{"formula": "ZrNiRh₂", "sg": "Pmmm", "xc": "DFT-LDA", "D(E) averaged from about 0.4 eV below to about 0.4 eV above EF [states/eV per atom]": 0.999}
{"formula": "BaZn₂", "sg": "Imma", "xc": "r²SCAN+rVV10", "D(E) averaged from about 0.4 eV below to about 0.4 eV above EF [states/eV per atom]": 0.626}